| formula | symmetry | method | result |
|---|---|---|---|
| SrZrPt₂ | No. 123 | r2SCAN | average volume per atom 21.8 Å^3/atom |
| CsCl-type LaZn | Pm-3m | r2SCAN | lightness in the CIE L*a*b* color space 83; color coordinate a* -5; CIELAB b* -2; C* value in CIELAB color space 5 |
| La₆Ru₂Zn | No. 12 | r2SCAN | ρλ along the worst axis 40.6 ×10⁻¹⁶ Ω m² |
| LaAg₈Se₆ | No. 148 | r2SCAN | d_NN(Ag–Se) 2.60 Å; d_NN(La–Se) 3.03 Å |
| VCo2Ni8 | C2/m | r2SCAN | average Bader volume per V atom 9.0 Å3; average Bader volume per Co atom 10.4 Å3; average Bader volume per Ni atom 11.0 Å3 |
| Ca₂HoTaO₆ | No. 14 | r2SCAN | valence-band hole effective mass at an angle of 9° to the reciprocal axis c* 2.1 mₑ; m_h* along b 7.5 mₑ; effective hole mass along a direction 9° from the a axis 9.8 mₑ |
| Rb₄AuO₄ | No. 87 | r2SCAN | ΔH_f -1.05 eV atom⁻¹ |
| Sc₄Mg₅Ag | No. 123 | r2SCAN | ρλ along the worst axis 37.7 ×10⁻¹⁶ Ω m² |
| LiTl2AgF8 | P-1 | r2SCAN | d_NN(Li–F) 1.82 Å; d_NN(Tl–F) 2.15 Å; d_NN(Ag–F) 2.35 Å |
| Ca₃Ag₄Au₄ | No. 71 | r2SCAN | average volume per atom 22.3 Å^3/atom |
| Hf₂PtCu₃ | No. 99 | r2SCAN | lightness in the CIE L*a*b* color space 74; color coordinate a* 0.00; CIELAB b* 1; C* value in CIELAB color space 1 |
| MgCoGe₂O₆ | No. 14 | HSE06 | calculated E_gap 3.31 eV |